Na₂Ba(SeO₃)₂ (P1̄)
functional: r2SCAN shifted to the HSE06 gap
direct absorption onset at α = 1 μm⁻¹: 5.77 eV
theoretical absorption onset energy minus bandgap: 0.07 eV
direct absorption onset at α = 10 μm⁻¹: 5.88 eV
optical absorption coefficient for vertical transitions at a wavelength of 589 nm: 0.00 per μm
ideal solar cell efficiency for a 0.5 μm thick absorber with direct absorption only: 0.0 %

CsNa2BSe3 (Pmmn)
functional: r2SCAN+rVV10 shifted to the HSE06 gap
direct absorption onset at α = 1 μm⁻¹: 3.59 eV
theoretical absorption onset energy minus bandgap: 0.72 eV
direct absorption onset at α = 10 μm⁻¹: 3.89 eV
optical absorption coefficient for vertical transitions at a wavelength of 589 nm: 0.00 per μm
ideal solar cell efficiency for a 0.5 μm thick absorber with direct absorption only: 1.6 %

C₁₂H₁₆CoN₆O₂S₂ (P1̄)
functional: r2SCAN+rVV10 shifted to the HSE06 gap
direct absorption onset at α = 1 μm⁻¹: 3.25 eV
theoretical absorption onset energy minus bandgap: 0.25 eV
direct absorption onset at α = 10 μm⁻¹: 4.14 eV
optical absorption coefficient for vertical transitions at a wavelength of 589 nm: 0.00 per μm
ideal solar cell efficiency for a 0.5 μm thick absorber with direct absorption only: 2.6 %

SiO₂ (P1)
functional: r2SCAN shifted to the HSE06 gap
direct absorption onset at α = 1 μm⁻¹: 9.14 eV
theoretical absorption onset energy minus bandgap: 1.59 eV
direct absorption onset at α = 10 μm⁻¹: 9.55 eV
optical absorption coefficient for vertical transitions at a wavelength of 589 nm: 0.00 per μm
ideal solar cell efficiency for a 0.5 μm thick absorber with direct absorption only: 0.0 %

C₁₁H₁₀CrO₃ (P2₁/m)
functional: r2SCAN+rVV10 shifted to the HSE06 gap
direct absorption onset at α = 1 μm⁻¹: 4.14 eV
theoretical absorption onset energy minus bandgap: 0.06 eV
direct absorption onset at α = 10 μm⁻¹: 4.25 eV
optical absorption coefficient for vertical transitions at a wavelength of 589 nm: 0.00 per μm
ideal solar cell efficiency for a 0.5 μm thick absorber with direct absorption only: 0.0 %

Cs4LaAc3S8 (R-3m)
functional: r2SCAN+rVV10 shifted to the HSE06 gap
direct absorption onset at α = 1 μm⁻¹: 3.57 eV
theoretical absorption onset energy minus bandgap: 0.08 eV
direct absorption onset at α = 10 μm⁻¹: 3.84 eV
optical absorption coefficient for vertical transitions at a wavelength of 589 nm: 0.00 per μm
ideal solar cell efficiency for a 0.5 μm thick absorber with direct absorption only: 1.0 %

C₁₆H₈F₄N₂S₂ (P2₁/c)
functional: r2SCAN+rVV10 shifted to the HSE06 gap
direct absorption onset at α = 1 μm⁻¹: 3.93 eV
theoretical absorption onset energy minus bandgap: 0.12 eV
direct absorption onset at α = 10 μm⁻¹: 3.94 eV
optical absorption coefficient for vertical transitions at a wavelength of 589 nm: 0.00 per μm
ideal solar cell efficiency for a 0.5 μm thick absorber with direct absorption only: 0.1 %

Li₄NiWO₆ (C2)
functional: r2SCAN+U shifted to the HSE06 gap
direct absorption onset at α = 1 μm⁻¹: 4.12 eV
theoretical absorption onset energy minus bandgap: 0.15 eV
direct absorption onset at α = 10 μm⁻¹: 4.36 eV
optical absorption coefficient for vertical transitions at a wavelength of 589 nm: 0.00 per μm
ideal solar cell efficiency for a 0.5 μm thick absorber with direct absorption only: 0.0 %

Mg3Fe2O5 (P-1)
functional: r2SCAN+U shifted to the HSE06 gap
direct absorption onset at α = 1 μm⁻¹: 3.29 eV
theoretical absorption onset energy minus bandgap: 0.28 eV
direct absorption onset at α = 10 μm⁻¹: 5.49 eV
optical absorption coefficient for vertical transitions at a wavelength of 589 nm: 0.00 per μm
ideal solar cell efficiency for a 0.5 μm thick absorber with direct absorption only: 1.8 %

Cs₃EuF₆ (R3̄m)
functional: r2SCAN shifted to the HSE06 gap
direct absorption onset at α = 1 μm⁻¹: 5.22 eV
theoretical absorption onset energy minus bandgap: 0.02 eV
direct absorption onset at α = 10 μm⁻¹: 7.31 eV
optical absorption coefficient for vertical transitions at a wavelength of 589 nm: 0.00 per μm
ideal solar cell efficiency for a 0.5 μm thick absorber with direct absorption only: 0.0 %

Li2CaBr4 (C2/m)
functional: r2SCAN+rVV10 shifted to the HSE06 gap
direct absorption onset at α = 1 μm⁻¹: 6.04 eV
theoretical absorption onset energy minus bandgap: 0.11 eV
direct absorption onset at α = 10 μm⁻¹: 6.45 eV
optical absorption coefficient for vertical transitions at a wavelength of 589 nm: 0.00 per μm
ideal solar cell efficiency for a 0.5 μm thick absorber with direct absorption only: 0.0 %

rhombohedral GaF₃
functional: r2SCAN shifted to the HSE06 gap
direct absorption onset at α = 1 μm⁻¹: 8.01 eV
theoretical absorption onset energy minus bandgap: 0.26 eV
direct absorption onset at α = 10 μm⁻¹: 8.43 eV
optical absorption coefficient for vertical transitions at a wavelength of 589 nm: 0.00 per μm
ideal solar cell efficiency for a 0.5 μm thick absorber with direct absorption only: 0.0 %

C₁₄H₁₈N₄ (Pc)
functional: r2SCAN+rVV10 shifted to the HSE06 gap
direct absorption onset at α = 1 μm⁻¹: 3.67 eV
theoretical absorption onset energy minus bandgap: 0.05 eV
direct absorption onset at α = 10 μm⁻¹: 3.70 eV
optical absorption coefficient for vertical transitions at a wavelength of 589 nm: 0.00 per μm
ideal solar cell efficiency for a 0.5 μm thick absorber with direct absorption only: 0.6 %

RaCoPoO₆ (C2)
functional: r2SCAN+U shifted to the HSE06 gap
direct absorption onset at α = 1 μm⁻¹: 3.11 eV
theoretical absorption onset energy minus bandgap: 0.05 eV
direct absorption onset at α = 10 μm⁻¹: 3.51 eV
optical absorption coefficient for vertical transitions at a wavelength of 589 nm: 0.00 per μm
ideal solar cell efficiency for a 0.5 μm thick absorber with direct absorption only: 3.4 %

FrCl3 (Pnma)
functional: r2SCAN+rVV10 shifted to the HSE06 gap
direct absorption onset at α = 1 μm⁻¹: 3.92 eV
theoretical absorption onset energy minus bandgap: 0.10 eV
direct absorption onset at α = 10 μm⁻¹: 4.65 eV
optical absorption coefficient for vertical transitions at a wavelength of 589 nm: 0.00 per μm
ideal solar cell efficiency for a 0.5 μm thick absorber with direct absorption only: 0.1 %

SrMnO₃ (C222₁)
functional: r2SCAN+U shifted to the HSE06 gap
direct absorption onset at α = 1 μm⁻¹: 3.82 eV
theoretical absorption onset energy minus bandgap: 0.27 eV
direct absorption onset at α = 10 μm⁻¹: 3.93 eV
optical absorption coefficient for vertical transitions at a wavelength of 589 nm: 0.00 per μm
ideal solar cell efficiency for a 0.5 μm thick absorber with direct absorption only: 0.3 %

ZnGe₂Br₆ (C2/c)
functional: r2SCAN+rVV10 shifted to the HSE06 gap
direct absorption onset at α = 1 μm⁻¹: 2.97 eV
theoretical absorption onset energy minus bandgap: 0.03 eV
direct absorption onset at α = 10 μm⁻¹: 3.23 eV
optical absorption coefficient for vertical transitions at a wavelength of 589 nm: 0.00 per μm
ideal solar cell efficiency for a 0.5 μm thick absorber with direct absorption only: 4.8 %

C₆O₂F₄ (P2₁/c)
functional: r2SCAN+rVV10 shifted to the HSE06 gap
direct absorption onset at α = 1 μm⁻¹: 2.77 eV
theoretical absorption onset energy minus bandgap: 0.03 eV
direct absorption onset at α = 10 μm⁻¹: 3.42 eV
optical absorption coefficient for vertical transitions at a wavelength of 589 nm: 0.00 per μm
ideal solar cell efficiency for a 0.5 μm thick absorber with direct absorption only: 7.4 %

Sr₃CaSe₄ (P4/mmm)
functional: r2SCAN+rVV10 shifted to the HSE06 gap
direct absorption onset at α = 1 μm⁻¹: 3.63 eV
theoretical absorption onset energy minus bandgap: 0.61 eV
direct absorption onset at α = 10 μm⁻¹: 3.82 eV
optical absorption coefficient for vertical transitions at a wavelength of 589 nm: 0.00 per μm
ideal solar cell efficiency for a 0.5 μm thick absorber with direct absorption only: 0.8 %

Sr₃Ga₃Ge₂NbO₁₄ (P321)
functional: r2SCAN shifted to the HSE06 gap
direct absorption onset at α = 1 μm⁻¹: 5.24 eV
theoretical absorption onset energy minus bandgap: 0.09 eV
direct absorption onset at α = 10 μm⁻¹: 5.38 eV
optical absorption coefficient for vertical transitions at a wavelength of 589 nm: 0.00 per μm
ideal solar cell efficiency for a 0.5 μm thick absorber with direct absorption only: 0.0 %

C₂H₃N₃O₄SZn (P1̄)
functional: r2SCAN+rVV10 shifted to the HSE06 gap
direct absorption onset at α = 1 μm⁻¹: 6.59 eV
theoretical absorption onset energy minus bandgap: 0.10 eV
direct absorption onset at α = 10 μm⁻¹: 6.83 eV
optical absorption coefficient for vertical transitions at a wavelength of 589 nm: 0.00 per μm
ideal solar cell efficiency for a 0.5 μm thick absorber with direct absorption only: 0.0 %

Sr₄CaO₅ (I4/m)
functional: r2SCAN shifted to the HSE06 gap
direct absorption onset at α = 1 μm⁻¹: 5.00 eV
theoretical absorption onset energy minus bandgap: 0.11 eV
direct absorption onset at α = 10 μm⁻¹: 5.33 eV
optical absorption coefficient for vertical transitions at a wavelength of 589 nm: 0.00 per μm
ideal solar cell efficiency for a 0.5 μm thick absorber with direct absorption only: 0.0 %

SrSc₂O₄ (C2/c)
functional: r2SCAN shifted to the HSE06 gap
direct absorption onset at α = 1 μm⁻¹: 5.94 eV
theoretical absorption onset energy minus bandgap: 0.12 eV
direct absorption onset at α = 10 μm⁻¹: 6.21 eV
optical absorption coefficient for vertical transitions at a wavelength of 589 nm: 0.00 per μm
ideal solar cell efficiency for a 0.5 μm thick absorber with direct absorption only: 0.0 %

NaVTeO₅ (P2₁/c)
functional: r2SCAN shifted to the HSE06 gap
direct absorption onset at α = 1 μm⁻¹: 4.31 eV
theoretical absorption onset energy minus bandgap: 0.00 eV
direct absorption onset at α = 10 μm⁻¹: 4.38 eV
optical absorption coefficient for vertical transitions at a wavelength of 589 nm: 0.00 per μm
ideal solar cell efficiency for a 0.5 μm thick absorber with direct absorption only: 0.0 %